Calculated properties

[ωB97M-V//r²SCAN+rVV10] a-HfO2 (F coverage: 6.7 nm⁻²), reaction F* + HfCl4 → Cl* + HfFCl3 at a full inhibitor layer of aniline (bound by aniline → aniline*; 3.3 per nm²), 1.19 nm² cell (remark: not checked against measurements; one patch of a glass that a learned potential made; the slab has a lower form; the top may be a constrained point on the way into the layer): transition-state level, with the zero of energy at the separated reactants = -0.20 eV